Calculated properties

crystal & space group & method & result \\
\hline
Y-Ni-Sn compound Y₂Ni₂Sn & #71 & PBEsol+SOC & electron–phonon coupling constant λ 0.38; percentage of the electron-phonon coupling constant λ from the three lowest branches 39 %; SC transition temperature (Tc) 0.15 K; T_c (anisotropic) 0.23 K; T_c^McMillan 0.18 K; Allen–Dynes T_c 0.18 K \\
Li-Pt-Ga compound LiPtGa₂ & #225 & PBEsol+SOC & electron–phonon coupling constant λ 0.45; percentage of the electron-phonon coupling constant λ from the three lowest branches 55 %; SC transition temperature (Tc) 0.44 K; T_c (anisotropic) 0.45 K; T_c^McMillan 0.53 K; Allen–Dynes T_c 0.54 K \\
titanium vanadium silicide Ti₂VSi₆ & #21 & DFT (r2SCAN) & electron–phonon coupling constant λ 0.25; percentage of the electron-phonon coupling constant λ from the three lowest branches 15 %; SC transition temperature (Tc) 0.00 K; T_c (anisotropic) 0.00 K; Sommerfeld constant γ including the electron-phonon factor (1 + λ) 8.1 mJ/(K² mol of formula units); electronic density of states N(E_F) for both spin directions 0.31 per eV per atom \\
Sr-Ca-Mg compound Sr₂Ca₂Mg & #139 & DFT (r2SCAN) & electron–phonon coupling constant λ 0.25; percentage of the electron-phonon coupling constant λ from the three lowest branches 32 %; SC transition temperature (Tc) 0.00 K; T_c (anisotropic) 0.00 K; Sommerfeld constant γ including the electron-phonon factor (1 + λ) 18 mJ/(K² mol of formula units); electronic density of states N(E_F) for both spin directions 1.25 per eV per atom \\
full-Heusler Ni₂TiIn & - & DFT (r2SCAN) & electron–phonon coupling constant λ 0.66; percentage of the electron-phonon coupling constant λ from the three lowest branches 62 %; SC transition temperature (Tc) 2.4 K; T_c (anisotropic) 2.7 K; T_c^McMillan 2.7 K; Allen–Dynes T_c 2.8 K \\
Ti₂CN & #123 & DFT (r2SCAN) & electron–phonon coupling constant λ 0.49; percentage of the electron-phonon coupling constant λ from the three lowest branches 41 %; SC transition temperature (Tc) 2.6 K; T_c (anisotropic) 3.6 K; T_c^McMillan 3.0 K; Allen–Dynes T_c 3.0 K \\
Ca2Pt3Si & R-3m & PBEsol+SOC & electron–phonon coupling constant λ 0.42; percentage of the electron-phonon coupling constant λ from the three lowest branches 26 %; SC transition temperature (Tc) 0.40 K; T_c (anisotropic) 0.54 K; T_c^McMillan 0.47 K; Allen–Dynes T_c 0.48 K \\
Dy-Cu-Al compound DyCuAl & #189 & DFT (r2SCAN) & electron–phonon coupling constant λ 0.44; percentage of the electron-phonon coupling constant λ from the three lowest branches 26 %; superconducting T_c without 4f moments 0.49 K; anisotropic superconducting T_c neglecting 4f magnetic moments 0.58 K; McMillan superconducting critical temperature in the absence of 4f moments 0.58 K; superconducting transition temperature from the Allen–Dynes equation without 4f moments 0.59 K \\